Crystal  Symmetry  System  experiment  Theory  Remark  Result
rhombohedral GaAlAsSb  R3m  neutral aluminum vacancy (VAl), cell size N_atoms = 28  -  LDA  doubtful  total magnetic moment per cell 0.249 μB; maximum local spin moment 0.029 μB
HfTiN2  P4/mmm  (110) surface, 4.4 Å film  -  LDA  -  N(E) within ~0.2 eV of E_F 0.529 states/eV per atom
moganite (SiO2)  C2/c  (001)-oriented surface, 13.7 Å thick layer  SiO2 (amorphous): ionisation energy 9.4 eV  HSE06@PBE  -  VBM depth below vacuum 8.10 eV
RbNaF2  P4/mmm  -  -  PBEsol  -  calculated energy gap 4.75 eV
MgZnRh4O8  F-43m  -  -  PBE+U  -  average volume per atom 11.5 Å³/atom
orthorhombic CoPdAs (001)  Pnma  10.4 Å thick layer  -  PBE  doubtful  N(E) within ~0.2 eV of E_F 0.607 states/eV per atom
tetragonal ordered Hf0.5Zr0.5O2  P-4m2  with -1% equibiaxial strain applied parallel to (001)  -  LDA  -  calculated largest energy gap near the Fermi level 4.264 eV; calculated HOMO-LUMO gap 4.264 eV
L12 MnNi3  Pm-3m  (111) surface, 4.1 Å film  -  PBE  -  N(E) within ~0.2 eV of E_F 1.115 states/eV per atom; spin polarisation of the electronic states near the Fermi level -59.47 %; maximum local spin moment 3.661 μB
I-Cu2WS4  I-42m  two-dimensional crystal, thickness of 2 layers  -  PBE  -  VBM depth below vacuum 5.70 eV
orthorhombic ordered HgSe0.5Te0.5 (110)  Pmc2_1  7.8 Å thick layer  -  LDA  -  conduction band minimum below the vacuum level 4.72 eV
beta-KBiS2  -  antimony replacing sulfur (SbS), site fraction 1/14  -  HSE06  doubtful  total magnetic moment per cell 1 μB
tetragonal SnCuO2  P4mm  two-dimensional crystal, thickness of 2 layers  -  LDA  doubtful  WF 5.01 eV
tetragonal ordered Sn0.5Si0.5O2 (100)  P-42_1m  9.1 Å thick layer  -  HSE06@PBE  -  conduction band minimum below the vacuum level 5.19 eV
BiSbSeTe2  P2/m  -  -  PET-OMat-S+D3(BJ) (machine-learned potential)  -  average volume per atom 30.7 Å³/atom
monoclinic Sn2BiSb3Te8  Pm  two-dimensional crystal, number of layers: 1  -  LDA  doubtful  orientationally averaged effective hole mass (harmonic average) 0.138 m0
PtTe  R-3m  (11-20) surface, 5.9 Å film  -  vdW-DF-C09  -  N(E) within ~0.2 eV of E_F 0.636 states/eV per atom